1. 4H-SiC (space group P63mc), Si on C's site next to interstitial O, 4H polytype, charge +2, C1 symmetry, local vibrational mode: the 5th highest of 5, shared by the defect's O and Si, in a phonon gap: r2SCAN meta-GGA proportion of the vibrational mode's kinetic energy localised on the oxygen of the defect 0.37, proportion of the vibrational mode's kinetic energy localised on the silicon of the defect 0.19, E_kin(atom)/E_kin(mode) for one Si at 2.19 Å from the defect Si 0.08, E_kin(atom)/E_kin(mode) for one Si at 2.10 Å from the defect Si 0.03, fraction of the mode's kinetic energy on a C atom 2.32 Å from the defect's Si atom 0.03, fraction of the mode's kinetic energy on a C atom 2.04 Å from the defect's Si atom 0.02